Simulation summary

- SiH₃CH₃* → SiH₂CH₃* + H* on Br-precovered, Si-terminated tetragonal MoSi₂(112) (6.5 Br/nm²), slab cell with a surface area of 1.24 nm²: rev-vdW-DF2 (remark: the layer has a lower arrangement that the search missed; the surface itself rearranges; the layer rearranges into a higher form than its reference, and a lower one may exist) silicon-hydrogen distance in the activated complex (bond being broken) 1.65 Å, magnitude of the imaginary frequency at the transition state in the rigid-slab approximation 31 1/cm, total net Bader charge of the adsorbed species in the TS geometry 0.00 e, zero-point energy correction to the forward activation energy -0.03 eV
- dissociation of adsorbed SiH₃Cl into adsorbed SiH₂Cl and adsorbed H on the Si-terminated (011) surface of MnP-type RhSi (b < a < c setting) precovered with 10.1 F per nm², slab cell with a surface area of 1.58 nm²: rev-vdW-DF2 (remark: the layer has a lower arrangement that the search missed; the saddle has no imaginary mode on a rigid slab; the surface itself rearranges; counts from the reactant's rearranged layer; may include a further rebuilding of the surface; the saddle is mainly another motion than the bond's breaking) silicon-hydrogen distance in the activated complex (bond being broken) 1.50 Å, total net Bader charge of the adsorbed species in the TS geometry 0.15 e, zero-point energy correction to the forward activation energy 0.00 eV
- SiH₃N(CH₃)₂* dissociating into SiH₂N(CH₃)₂* and H* on Ru/Si-terminated RuSi (CsCl type) (110) precovered with 2.1 trimethylenemethane per square nanometre, 0.97 nm² cell, tmm: trimethylenemethane: rev-vdW-DF2 silicon-hydrogen distance in the activated complex (bond being broken) 3.27 Å, magnitude of the imaginary frequency at the transition state in the rigid-slab approximation 514 1/cm, total net Bader charge of the adsorbed species in the TS geometry -0.07 e, zero-point energy correction to the forward activation energy -0.07 eV
- SiH(CH₃)₃* → Si(CH₃)₃* + H* on Mo(110) already carrying 7.1 × 10¹⁴ CH₃/cm², slab cell with a surface area of 1.12 nm²: rev-vdW-DF2 silicon-hydrogen distance in the activated complex (bond being broken) 1.70 Å, magnitude of the imaginary frequency at the transition state in the rigid-slab approximation 172 1/cm, total net Bader charge of the adsorbed species in the TS geometry -0.22 e, zero-point energy correction to the forward activation energy -0.04 eV